First-principles data

| Crystal | Space group | System | Method | Remark | Result | experiment |
|---|---|---|---|---|---|---|
| (110) GdCdIn2 surface | Cmcm, no. 63 | - | DFT-r2SCAN | - | r2SCAN energy change on adsorption of H2 without dissociation -0.05 eV | - |
| (20-21) Ti2SiN surface | P6_3/mmc, no. 194 | - | DFT-r2SCAN | - | surface energy 1.8 J/m2 | - |
| Ag2ZnP2O7 | P42/mnm | - | DFT-HSE06 | - | calculated bandgap 4.0 eV | - |
| Sc5SbSe4 | Immm, no. 71 | - | DFT-r2SCAN | - | shear modulus G 45 GPa; Young's modulus of elasticity 114 GPa | - |
| (110) MnSb3 surface | Im-3, no. 204 | - | DFT-r2SCAN | - | E_vac − E_F 4.5 eV | - |
| (100) MnCoSi2 surface | P2_1, no. 4 | - | DFT-r2SCAN | on the MnSi side of (100), next to Mn | r2SCAN dissociative adsorption energy of H2O (adjacent fragments) -0.26 eV | - |
| La17Sn6ReO36 | P1, no. 1 | - | DFT-HSE06 | - | calculated bandgap 1.9 eV | - |
| V6RuGa | Pm-3 | - | DFT-r2SCAN | - | net magnetization 0.0 μ_B/atom | - |
| orthorhombic tantalum(V) nitride | - | interstitial Se (Se_i) | the study of a defect (r2SCAN, against HSE06's band edges) | - | energy of formation of the defect with the Fermi energy at the gap centre, in the growth limit that favours it 3.53 eV; energy to form the interstitial from its elemental reservoir at a mid-gap Fermi level 2.86 eV | - |
| (010) CsLaZnTe3 surface | Cmcm, no. 63 | - | r2SCAN+rVV10 | - | semi-local DFT electron affinity (EA) 1.45 eV; ionisation potential from a semi-local functional 3.27 eV | - |
| TaRh4Zn3 | P4/mmm, no. 123 | interstitial C (C_i) | DFT-r2SCAN | - | E_b of one added C atom -2.76 eV; effective volume of one added carbon atom 10.9 Å3; change in the cell's net magnetic moment due to a single carbon interstitial 0.00 Bohr magnetons | - |
| GeAs2Te4 | R-3m, no. 166 | - | r2SCAN+D4 | - | mass density 6.29 g/cm^3 | density = 6.26 g/cm³ (trigonal, X-ray density) |
| Zr5N6 | C2/m | - | r2SCAN+rVV10 | - | mean atomic volume 13 Å³ per atom | - |
| Hf2Ni3Si | R-3m | - | DFT-r2SCAN | - | mass density 11.39 g/cm^3; E_compound − E_competing phases 77 meV atom⁻¹; cohesive energy E_c 5.85 eV per atom; DOS(E_F) 0.72 per eV per atom | - |
| ZnNi2S4 | Fd-3m | neutral Zn vacancy | DFT-r2SCAN | - | M_tot(with vacancy) − M_tot(pristine) -2 Bohr magnetons | - |
| Cs2GeSe3 | C2/m, no. 12 | - | r2SCAN+rVV10 | - | shear modulus G 7 GPa; Young's modulus of elasticity 17 GPa | - |